{"compound": "Nb6CN5", "space_group": "No. 38", "method": "PBEsol+DMFT", "largest local d moment surviving at long times in the paramagnet [μ_B]": 0.000, "highest instantaneous on-site magnetic moment of the d electrons [μ_B]": 1.632, "ratio of the quasiparticle effective mass to the band mass": 1.065}
{"compound": "hexagonal close-packed Ti", "system": "+0.5% isotropic strain within the (10-10) plane", "method": "PBEsol+DMFT", "largest local d moment surviving at long times in the paramagnet [μ_B]": 0.148, "highest instantaneous on-site magnetic moment of the d electrons [μ_B]": 1.677, "ratio of the quasiparticle effective mass to the band mass": 1.205}
{"compound": "CaPdCuGa2", "space_group": "No. 119", "method": "PBEsol+DMFT", "largest local d moment surviving at long times in the paramagnet [μ_B]": 0.019, "highest instantaneous on-site magnetic moment of the d electrons [μ_B]": 0.672, "ratio of the quasiparticle effective mass to the band mass": 1.004}
{"compound": "CrC4", "space_group": "No. 58", "system": "at the lattice parameters of CrB4", "method": "PBEsol+DMFT", "largest local d moment surviving at long times in the paramagnet [μ_B]": 0.276, "highest instantaneous on-site magnetic moment of the d electrons [μ_B]": 1.869, "ratio of the quasiparticle effective mass to the band mass": 1.240}